DFT results

Sc2TiB6 in P6/mmm, (10-10) surface, 4.6 Å film by TM -> computed VBM–CBM gap 0.00 eV
La$_5$Co$_2$Sn in Fmmm, #69, Co-site Mn, 1 of 8 replaced by DFT (PBEsol) -> density of states N(E) averaged over approximately E$_F$ ± 0.4 eV 1.050 states/eV per atom, DOS spin polarization near E$_F$ -3.70 %, total spin moment per cell 1.921 μB, largest local spin magnetic moment μ$_{spin}$ 2.367 μB
LuBi$_2$O$_4$At in P4/mmm, #123, Bi-site Sn, 1 of 8 replaced by DFT (r2SCAN) -> substitution energy 0.49 eV
MgBi2Te4 in R-3m, sheet, 2 layers by PET-OMat-S+D3(BJ) (machine-learned potential) -> energy of cleavage 0.42 J/m2
Cu$_{11}$Ga$_3$ in Pm, #6, neutral Cu vacancy (site 3 of 6), 28-atom cell, Ga-rich growth conditions by SevenNet-l3i5 (machine-learned potential) -> defect formation energy 0.58 eV
La$_2$NiPtO$_6$ in C2/m, #12, Ni-site Ga, 1 of 4 replaced by r2SCAN+rVV10 (remark: not the ground state; doubtful: the moment doesn't fit the electron count, so bands are partly filled on this k-mesh) -> total spin moment per cell 5.149 μB, largest local spin magnetic moment μ$_{spin}$ 1.545 μB
Mn$_2$Co$_3$Ge in P$\bar{3}$m1, #164, (10$\bar{1}$0) surface plane, t$_{film}$ = 10.4 Å by GAM -> workfunction 4.13 eV
Pb3Sn2SeTe4 in Imm2, (100) surface, 8.9 Å film by r2SCAN+rVV10 -> ionization potential (IP) 4.52 eV